DFT results

Formula & Space group & System & Theory & Result & experimental value \\
\hline
cubic gallium(III) antimonide & - & - & HSE06 & calculated least direct gap 0.77 eV; calculated band gap with spin-orbit coupling 0.53 eV & band gap 0.72 eV (sphalerite), band gap 0.68 eV (300 K) \\
TiMn & Pm-3m & transition: Curie & r²SCAN & energy of disordered spins above the order 106 meV per spin; share of their size that disordered spins keep 93 %; change of pressure as the spins disorder -1.0 GPa & - \\
AlVO3 & R-3 & - & r²SCAN+U & bulk modulus 239 GPa & - \\
Zn2SnSiP4 & I-4 & - & HSE06 & bulk modulus in HSE06 81 GPa; shear modulus in HSE06 49 GPa; Young's modulus in HSE06 122 GPa & - \\
Al4As3P & P-43m & - & r²SCAN+rVV10 & bulk modulus 81 GPa & - \\
ScPS4 & P-1 & - & r²SCAN+rVV10 & energy of formation -1.09 eV/atom & - \\
Rb2LiVS4 & #70 & - & HSE06 & calculated least direct gap 2.62 eV & - \\
Li6CuGa2 & #166 & - & the RPA on formation and cohesion (on r²SCAN's orbitals) & cohesive energy by the RPA 2.11 eV per atom; formation energy by the RPA -0.19 eV per atom & - \\